First-principles data

La2NiPaS5 in Cmc21 / r2SCAN / mean Bader basin volume V$_{Bader}$ of La 20.6 Å³ / mean Bader basin volume V$_{Bader}$ of Ni 12.8 Å³ / mean Bader basin volume V$_{Bader}$ of Pa 19.8 Å³ / mean Bader basin volume V$_{Bader}$ of S 24.7 Å³